Ti₂Ta₅Nb₅ [C2/m, No. 12]
functional: DFT (r2SCAN)
E_f: 0.0 eV atom⁻¹